DFT results

- SiO2(101) (α-cristobalite, 4.9 single silanols/nm²), band of the Si-O stretch of OH bonded to Si (mixed with the motion of the slab's own bonds; 2 modes per cell) at the reacting site after the step O-H* + Si(nPr)Cl3 → O-SiCl3* + C3H8, 1.6 nm² surface cell: DFT-PBEsol (remark: the product may have lower forms) mean length of the stretching bonds 1.630 Å